When cubic Ag3PSe4 (P-43n, #218) is calculated with r²SCAN (remark: has imaginary modes), the electronic permittivity is 8.31, the ionic permittivity is 4.90, the refractive index is 2.88, the birefringence is 0.000, the reflectance below the gap is 0.235 and the electronic polarisability is 32.4 Å³ per formula unit.

Measurements on ZnWO4 (P2/c) find a refractive index of 2.19 (single crystal, at 633 nm). We ran HSE on monoclinic zinc tungsten oxide (ZnWO4) (P2/c, #13) and found that its electronic permittivity is 4.53, its refractive index is 2.13, its birefringence is 0.140, its reflectance below the gap is 0.130 and its electronic polarisability is 8.48 Å³ per formula unit.

We ran HSE on tetragonal CuMnSbO6 (P4_2nm, #102) and found that its electronic permittivity is 7.49, its refractive index is 2.74, its birefringence is 0.196, its reflectance below the gap is 0.216 and its electronic polarisability is 15.0 Å³ per formula unit.

We ran HSE on monoclinic GaAl2(PO4)3 (C2, #5) and found that its electronic permittivity is 2.36, its refractive index is 1.54, its birefringence is 0.015, its reflectance below the gap is 0.045 and its electronic polarisability is 17.3 Å³ per formula unit.

When rhombohedral BiMgO3 (R-3, #148) is calculated with HSE, the electronic permittivity is 5.35, the refractive index is 2.31, the birefringence is 0.002, the reflectance below the gap is 0.157 and the electronic polarisability is 9.51 Å³ per formula unit.

We ran HSE on orthorhombic Eu2Si5N8 (Pmn2_1, #31) and found that its electronic permittivity is 4.58, its refractive index is 2.14, its birefringence is 0.027, its reflectance below the gap is 0.132 and its electronic polarisability is 23.5 Å³ per formula unit.

When NaGdGeO4 (Pnma) is calculated with r2SCAN and HSE06, the electronic permittivity is 3.00, the ionic permittivity is 5.74, the refractive index is 1.73, the birefringence is 0.045, the reflectance below the gap is 0.072 and the electronic polarisability is 9.52 Å³ per formula unit.

When trigonal MgZn2N2 (P-3m1, #164) is calculated with r²SCAN, the electronic permittivity is 7.22, the ionic permittivity is 24.3, the refractive index is 2.69, the birefringence is 0.109, the reflectance below the gap is 0.209 and the electronic polarisability is 8.75 Å³ per formula unit.

We ran r²SCAN on LaGaF6 (Fm-3m) (remark: has imaginary modes) and found that its electronic permittivity is 1.98, its ionic permittivity is 4.24, its refractive index is 1.41, its birefringence is 0.000, its reflectance below the gap is 0.029 and its electronic polarisability is 8.85 Å³ per formula unit.

We ran HSE on rhombohedral Rb4MnBr6 (R-3c, #167) and found that its electronic permittivity is 2.76, its refractive index is 1.66, its birefringence is 0.002, its reflectance below the gap is 0.062 and its electronic polarisability is 34.0 Å³ per formula unit.

We ran r2SCAN+U and HSE06 on triclinic MgCrO3 (P-1, #2) and found that its electronic permittivity is 4.87, its ionic permittivity is 10.4, its refractive index is 2.21, its birefringence is 0.373, its reflectance below the gap is 0.142 and its electronic polarisability is 6.60 Å³ per formula unit.

We ran r²SCAN on triclinic K3ReO2(CN)4 (P-1, #2) and found that its electronic permittivity is 2.50, its ionic permittivity is 2.58, its refractive index is 1.58, its birefringence is 0.109, its reflectance below the gap is 0.051 and its electronic polarisability is 21.3 Å³ per formula unit.

We ran r2SCAN and HSE06 on trigonal BaGeRuO6 (P312, #149) and found that its electronic permittivity is 4.58, its ionic permittivity is 10.4, its refractive index is 2.14, its birefringence is 0.371, its reflectance below the gap is 0.132 and its electronic polarisability is 16.8 Å³ per formula unit.

When PtSnO4 (I41md) is calculated with HSE, the electronic permittivity is 5.62, the refractive index is 2.37, the birefringence is 0.135, the reflectance below the gap is 0.165 and the electronic polarisability is 9.98 Å³ per formula unit.

When monoclinic SrSn(PO4)2 (C2/c, #15) is calculated with r²SCAN, the electronic permittivity is 2.76, the ionic permittivity is 4.96, the refractive index is 1.66, the birefringence is 0.017, the reflectance below the gap is 0.062 and the electronic polarisability is 14.2 Å³ per formula unit.

We ran r²SCAN on monoclinic LaAg(CO3)2 (C2/c, #15) and found that its electronic permittivity is 3.10, its ionic permittivity is 6.08, its refractive index is 1.76, its birefringence is 0.160, its reflectance below the gap is 0.076 and its electronic polarisability is 13.5 Å³ per formula unit.

Experimentally, RbClO4 (orthorhombic) has a refractive index of 1.4701 (at 589 nm, single value). We ran r²SCAN on cubic RbClO4 (F-43m) (remark: has imaginary modes) and found that its electronic permittivity is 2.07, its refractive index is 1.44, its birefringence is 0.000, its reflectance below the gap is 0.032, its electronic polarisability is 6.90 Å³ per formula unit and its highest polar longitudinal frequency is 1161 cm-1.

When tetragonal Ga2SbP (P-4m2, #115) is calculated with r2SCAN and r2SCAN+rVV10, the electronic permittivity is 12.4, the ionic permittivity is 1.84, the refractive index is 3.52, the birefringence is 0.043, the reflectance below the gap is 0.311 and the electronic polarisability is 18.2 Å³ per formula unit.

When orthorhombic Cs2Al2As2O7 (Imm2, #44) is calculated with HSE, the electronic permittivity is 2.72, the refractive index is 1.65, the birefringence is 0.047, the reflectance below the gap is 0.060 and the electronic polarisability is 21.4 Å³ per formula unit.

When KNaSiF6 (Pnma) is calculated with r²SCAN (remark: has imaginary modes), the electronic permittivity is 1.82, the refractive index is 1.35, the birefringence is 0.004, the reflectance below the gap is 0.022, the electronic polarisability is 6.20 Å³ per formula unit and the highest polar longitudinal frequency is 826 cm-1.

We ran r2SCAN and r2SCAN+rVV10 on orthorhombic Ba2TiS4 (Pnma, #62) and found that its electronic permittivity is 5.28, its ionic permittivity is 9.81, its refractive index is 2.30, its birefringence is 0.104, its reflectance below the gap is 0.155 and its electronic polarisability is 26.8 Å³ per formula unit.

When cubic NbNiIn (F-43m, #216) is calculated with HSE, the electronic permittivity is 42.4, the refractive index is 6.51, the birefringence is 0.000, the reflectance below the gap is 0.539 and the electronic polarisability is 11.8 Å³ per formula unit.

We ran r²SCAN on orthorhombic Ag2BO2F (Cmcm, #63) (remark: has imaginary modes) and found that its electronic permittivity is 3.42, its ionic permittivity is 4.04, its refractive index is 1.85, its birefringence is 0.063, its reflectance below the gap is 0.089 and its electronic polarisability is 9.57 Å³ per formula unit.

We ran r²SCAN on rhombohedral Sr4MgRe2O12 (R-3m, #166) (remark: has imaginary modes) and found that its electronic permittivity is 4.52, its refractive index is 2.13, its birefringence is 0.009, its reflectance below the gap is 0.130, its electronic polarisability is 30.5 Å³ per formula unit and its highest polar longitudinal frequency is 869 cm-1.

When orthorhombic Ba2Sc2O5 (Ima2, #46) is calculated with r²SCAN, the electronic permittivity is 3.98, the ionic permittivity is 14.3, the refractive index is 1.99, the birefringence is 0.014, the reflectance below the gap is 0.110 and the electronic polarisability is 17.5 Å³ per formula unit.

When tetragonal GaCrMoO6 (P4_2nm, #102) is calculated with HSE, the electronic permittivity is 5.91, the refractive index is 2.43, the birefringence is 0.123, the reflectance below the gap is 0.174 and the electronic polarisability is 13.8 Å³ per formula unit.

When orthorhombic BaV2O5 (Pmmn, #59) is calculated with r2SCAN+U and HSE06, the electronic permittivity is 3.77, the ionic permittivity is 5.76, the refractive index is 1.94, the birefringence is 0.051, the reflectance below the gap is 0.102 and the electronic polarisability is 13.3 Å³ per formula unit.

We ran PBEsol+U on Cs2Pd3USe6 (Fmmm) and found that its electronic permittivity is 7.63, its ionic permittivity is 6.28, its refractive index is 2.76, its birefringence is 0.695, its reflectance below the gap is 0.219 and its electronic polarisability is 56.6 Å³ per formula unit.

We ran r²SCAN on orthorhombic perovskite NdRhO3 and found that its electronic permittivity is 9.13, its ionic permittivity is 8.70, its refractive index is 3.02, its birefringence is 0.167, its reflectance below the gap is 0.253 and its electronic polarisability is 10.6 Å³ per formula unit.

When monoclinic Sr3ZnIrO6 (C2/c, #15) is calculated with HSE, the electronic permittivity is 4.41, the refractive index is 2.10, the birefringence is 0.229, the reflectance below the gap is 0.126 and the electronic polarisability is 19.0 Å³ per formula unit.

When trilayer nickelate La-438 is calculated with PBEsol+U, the electronic permittivity is 6.75, the ionic permittivity is 20.7, the refractive index is 2.60, the birefringence is 0.367, the reflectance below the gap is 0.197 and the electronic polarisability is 32.0 Å³ per formula unit.

When NdBO3 (Pnma) is measured, the refractive index is 1.903 (at 589 nm, greatest principal value). We ran r²SCAN on NdBO3 (P-1) and found that its electronic permittivity is 3.45, its ionic permittivity is 8.44, its refractive index is 1.86, its birefringence is 0.130, its reflectance below the gap is 0.090 and its electronic polarisability is 6.56 Å³ per formula unit.